Calculated properties

Formula & Case & Theory & Remark & Average Born effective charge of Ge [e] & Average Born effective charge of Hf [e] & Average Born effective charge of Zr [e] & Average Born effective charge of O [e] \\
\hline
P42/nmc tetragonal Hf0.5Zr0.5O2 containing 6.25% germanium on the metal sites & εxx = εyy = 0% referred to the polar phase's (001) plane, this phase's own lowest-energy orientation, one SQS realization, Hf15Zr15Ge2O64 & r²SCAN+rVV10 & the tetragonal cell is distorted, and is tetragonal only on average & 3.96 & 5.24 & 5.33 & -2.60 \\